Crystal & System & Functional & Remark & Segregation energy relative to the most stable bulk Ir site (negative = bound) [eV] \\
\hline
asymmetric coincidence boundary in fcc Ir (Σ27, 35.4°, (1 4̄ 1)∥(1̄1 4̄ 5)) with an O interstitial & site ranked 112 of 123 from the most stable by a learned potential, 1.06 solute atoms per nm² & DFT-PBEsol & not checked against measurements & 0.34 \\